Calculated properties

When the 2H-CSi(10-10) surface (H-terminated 13.4 Å slab) is calculated with WC (remark: doubtful: it includes the strain energy of another functional's geometry), the surface energy relative to the bulk and H2 molecules is 0.003 J/m².